Crystal  Space group  System  Theory  DOS within ~0.2 eV of EF [states/eV per atom]  Uniaxial tensile stress (negative in compression) [GPa]
InAlNSb  R3m  -0.75% uniaxial strain along [1-100]  DFT (PBE)  0.244  -0.194